Mg₅CdP₂N₂ in P4/mmm
functional: r2SCAN+rVV10
formation energy per atom: -0.69 eV atom⁻¹